* KS$_3$ (P2$_1$/c): r2SCAN+rVV10 calculated band gap 1.85 eV
* Na$_3$Sr$_2$PdO$_6$ (C2/m): DFT-r2SCAN states at the Fermi level per eV per atom of its element (Sr 4d) 0.072, states at the Fermi level per eV per atom of its element (Pd 4d) 1.71, states at the Fermi level per eV per atom of its element (O 2p) 0.70
* Rb$_2$KScH$_6$ (Fm-3m): DFT-r2SCAN energy above hull 22 meV/atom, cohesive energy 2.42 eV/atom, density 2.28 g/cm³
* Y$_6$Te$_5$S (C2/m): r2SCAN+rVV10 band centre from the Fermi level (filled shells, S 3p) -5.63 eV
* CdV$_2$O(PO$_4$)$_2$ (Pnma): r2SCAN+U field gradient Vzz (Cd) 4.17 ×10²¹ V/m², field gradient's asymmetry (Cd) 0.43
* MgCrP2O7 (C2): r2SCAN+U elastic constant (C44) 95.7 GPa, elastic constant (C55) 75.6 GPa, elastic constant (C66) 47.3 GPa, elastic constant (C15) 16.7 GPa, elastic constant (C25) 29.6 GPa, elastic constant (C35) 40.9 GPa
* monoclinic Br₆I₂K₃U (#12): r2SCAN+U mean Bader basin volume (K) 23.8 Å³, mean Bader basin volume (U) 18.9 Å³, mean Bader basin volume (I) 66.4 Å³, mean Bader basin volume (Br) 41.7 Å³
* Dy$_2$OSeF$_2$ (P6$_3$/m): DFT-r2SCAN distance to the next valence band 0.00 eV
* DyCuOSe (P4/nmm): DFT-r2SCAN shear modulus 41.4 GPa, Young's modulus 108 GPa, Poisson ratio 0.31, density 8.20 g/cm³, hydrostatic bulk modulus 91.2 GPa, universal anisotropy index 0.71
* ZrPdCu$_4$ (F-43m): DFT-r2SCAN interband ε2 (0.5 eV) 103, interband ε2 (0.75 eV) 61, interband ε2 (1 eV) 43, interband ε2 (1.25 eV) 19, interband ε2 (1.5 eV) 10, interband ε2 (2 eV) 26
* Sb2(SO4)3 (R-3): r2SCAN shifted to the HSE06 gap refractive index at long wavelengths 1.71, electronic permittivity 2.93, refractive index at 589 nm 1.74, birefringence at long wavelengths 0.071, birefringence at 589 nm 0.078, Abbe number 37
* Ti$_3$NiIr$_2$Ga$_2$Al (Amm2): DFT-r2SCAN (remark: metallic, and in good metals electrons carry most of the heat) bulk over shear modulus 1.95, longitudinal sound speed 5.75 km/s, transverse sound speed 3.17 km/s, mean sound speed 3.54 km/s, Debye temperature 431 K, minimum lattice thermal conductivity 1.1 W/(m K)
* CrMn$_2$B$_4$ (Immm): DFT-r2SCAN mean Bader charge (Cr) 1.11 e, mean Bader charge (Mn) 0.72 e, mean Bader charge (B) -0.64 e
* SrCaAu$_3$ (Cmcm): DFT-r2SCAN colour CIELAB (L*) 75, colour CIELAB (a*) -3, colour CIELAB (b*) 8, colour CIELAB (C*) 9
* Ba3Ga4Sn7 (C2/m): DFT-r2SCAN states at the Fermi level 0.33 per eV per atom
* Ho$_5$Ir$_3$ (P4/ncc): DFT-r2SCAN (remark: 4f levels left out) calculated band gap with spin-orbit coupling 0.00 eV